{"formula": "Ni₇MnAs₂Te₂", "sg": "I4/mmm", "xc": "r²SCAN", "plasma frequency [eV]": 4.65, "root mean square (RMS) electron velocity on the Fermi surface [×10⁵ m/s]": 5.30, "figure of merit ρ0λ [×10⁻¹⁶ Ω m²]": 13.4, "ωp,min [eV]": 2.35, "largest principal value of ωp [eV]": 5.44, "electrical resistivity times electron mean free path (ρ·λ) for transport along the best axis [×10⁻¹⁶ Ω m²]": 10.0}
{"formula": "Pd9CuSn2", "sg": "P4/mmm", "xc": "r²SCAN", "plasma frequency [eV]": 3.59, "root mean square (RMS) electron velocity on the Fermi surface [×10⁵ m/s]": 2.95, "figure of merit ρ0λ [×10⁻¹⁶ Ω m²]": 13.4, "ωp,min [eV]": 3.58, "largest principal value of ωp [eV]": 3.61, "electrical resistivity times electron mean free path (ρ·λ) for transport along the best axis [×10⁻¹⁶ Ω m²]": 12.0}
{"formula": "Ba5Mg", "sg": "P4/mmm", "xc": "r²SCAN", "plasma frequency [eV]": 2.04, "root mean square (RMS) electron velocity on the Fermi surface [×10⁵ m/s]": 3.43, "figure of merit ρ0λ [×10⁻¹⁶ Ω m²]": 43.0, "ωp,min [eV]": 1.48, "largest principal value of ωp [eV]": 2.27, "electrical resistivity times electron mean free path (ρ·λ) for transport along the best axis [×10⁻¹⁶ Ω m²]": 35.6}
{"formula": "BaNiSi3", "sg": "Cmcm", "xc": "r²SCAN", "plasma frequency [eV]": 4.13, "root mean square (RMS) electron velocity on the Fermi surface [×10⁵ m/s]": 5.58, "figure of merit ρ0λ [×10⁻¹⁶ Ω m²]": 18.2, "ωp,min [eV]": 2.87, "largest principal value of ωp [eV]": 4.72, "electrical resistivity times electron mean free path (ρ·λ) for transport along the best axis [×10⁻¹⁶ Ω m²]": 14.0}
{"formula": "Sn2TeSe", "sg": "R3m", "xc": "r²SCAN+rVV10", "plasma frequency [eV]": 0.74, "root mean square (RMS) electron velocity on the Fermi surface [×10⁵ m/s]": 3.49, "figure of merit ρ0λ [×10⁻¹⁶ Ω m²]": 325, "ωp,min [eV]": 0.68, "largest principal value of ωp [eV]": 0.85, "electrical resistivity times electron mean free path (ρ·λ) for transport along the best axis [×10⁻¹⁶ Ω m²]": 243}
{"formula": "zirconium niobium nickel phosphide (Zr₄NbNi₄P₄)", "sg": "I4/m", "xc": "r²SCAN", "plasma frequency [eV]": 2.72, "root mean square (RMS) electron velocity on the Fermi surface [×10⁵ m/s]": 2.44, "figure of merit ρ0λ [×10⁻¹⁶ Ω m²]": 17.8, "ωp,min [eV]": 2.48, "largest principal value of ωp [eV]": 3.13, "electrical resistivity times electron mean free path (ρ·λ) for transport along the best axis [×10⁻¹⁶ Ω m²]": 14.6}
{"formula": "Hf2TiAs3", "sg": "P-3m1", "xc": "r²SCAN", "plasma frequency [eV]": 3.58, "root mean square (RMS) electron velocity on the Fermi surface [×10⁵ m/s]": 4.71, "figure of merit ρ0λ [×10⁻¹⁶ Ω m²]": 19.8, "ωp,min [eV]": 3.50, "largest principal value of ωp [eV]": 3.73, "electrical resistivity times electron mean free path (ρ·λ) for transport along the best axis [×10⁻¹⁶ Ω m²]": 17.9}
{"formula": "magnesium manganese phosphide (MgMn₄P₂)", "sg": "Cmmm", "xc": "r²SCAN", "plasma frequency [eV]": 2.12, "root mean square (RMS) electron velocity on the Fermi surface [×10⁵ m/s]": 3.05, "figure of merit ρ0λ [×10⁻¹⁶ Ω m²]": 35.3, "ωp,min [eV]": 0.68, "largest principal value of ωp [eV]": 2.78, "electrical resistivity times electron mean free path (ρ·λ) for transport along the best axis [×10⁻¹⁶ Ω m²]": 22.0}
{"formula": "Ca₃Mg₂Ni₁₃ intermetallic", "sg": "R3̄m", "xc": "r²SCAN", "plasma frequency [eV]": 3.05, "root mean square (RMS) electron velocity on the Fermi surface [×10⁵ m/s]": 2.61, "figure of merit ρ0λ [×10⁻¹⁶ Ω m²]": 15.6, "ωp,min [eV]": 2.62, "largest principal value of ωp [eV]": 3.25, "electrical resistivity times electron mean free path (ρ·λ) for transport along the best axis [×10⁻¹⁶ Ω m²]": 14.3}
{"formula": "lutetium ruthenium boride (LuRuB₄)", "sg": "Pbam", "xc": "r²SCAN", "plasma frequency [eV]": 2.90, "root mean square (RMS) electron velocity on the Fermi surface [×10⁵ m/s]": 4.88, "figure of merit ρ0λ [×10⁻¹⁶ Ω m²]": 30.3, "ωp,min [eV]": 2.72, "largest principal value of ωp [eV]": 3.03, "electrical resistivity times electron mean free path (ρ·λ) for transport along the best axis [×10⁻¹⁶ Ω m²]": 27.1}
{"formula": "rhenium boride (Re₃B)", "sg": "Cmcm", "xc": "r²SCAN", "plasma frequency [eV]": 5.06, "root mean square (RMS) electron velocity on the Fermi surface [×10⁵ m/s]": 4.65, "figure of merit ρ0λ [×10⁻¹⁶ Ω m²]": 9.70, "ωp,min [eV]": 3.90, "largest principal value of ωp [eV]": 5.85, "electrical resistivity times electron mean free path (ρ·λ) for transport along the best axis [×10⁻¹⁶ Ω m²]": 7.51}
{"formula": "SrPtIn3", "sg": "Pnma", "xc": "r²SCAN", "plasma frequency [eV]": 3.24, "root mean square (RMS) electron velocity on the Fermi surface [×10⁵ m/s]": 5.84, "figure of merit ρ0λ [×10⁻¹⁶ Ω m²]": 28.9, "ωp,min [eV]": 2.23, "largest principal value of ωp [eV]": 4.39, "electrical resistivity times electron mean free path (ρ·λ) for transport along the best axis [×10⁻¹⁶ Ω m²]": 16.4}
{"formula": "FeNiCu", "sg": "P4/nmm", "xc": "r²SCAN", "plasma frequency [eV]": 4.83, "root mean square (RMS) electron velocity on the Fermi surface [×10⁵ m/s]": 3.58, "figure of merit ρ0λ [×10⁻¹⁶ Ω m²]": 8.31, "ωp,min [eV]": 3.10, "largest principal value of ωp [eV]": 5.49, "electrical resistivity times electron mean free path (ρ·λ) for transport along the best axis [×10⁻¹⁶ Ω m²]": 6.25}
{"formula": "Ca₂PdAl₃ intermetallic", "sg": "R3̄m", "xc": "r²SCAN", "plasma frequency [eV]": 5.02, "root mean square (RMS) electron velocity on the Fermi surface [×10⁵ m/s]": 6.66, "figure of merit ρ0λ [×10⁻¹⁶ Ω m²]": 13.8, "ωp,min [eV]": 4.64, "largest principal value of ωp [eV]": 5.20, "electrical resistivity times electron mean free path (ρ·λ) for transport along the best axis [×10⁻¹⁶ Ω m²]": 13.3}
{"formula": "Y6Sn2ON", "sg": "Fm-3m", "xc": "r²SCAN", "plasma frequency [eV]": 3.73, "root mean square (RMS) electron velocity on the Fermi surface [×10⁵ m/s]": 4.20, "figure of merit ρ0λ [×10⁻¹⁶ Ω m²]": 15.9}
{"formula": "Zr₂Rh intermetallic", "sg": "Cmcm", "xc": "r²SCAN", "plasma frequency [eV]": 4.06, "root mean square (RMS) electron velocity on the Fermi surface [×10⁵ m/s]": 3.96, "figure of merit ρ0λ [×10⁻¹⁶ Ω m²]": 12.9, "ωp,min [eV]": 2.53, "largest principal value of ωp [eV]": 5.08, "electrical resistivity times electron mean free path (ρ·λ) for transport along the best axis [×10⁻¹⁶ Ω m²]": 8.48}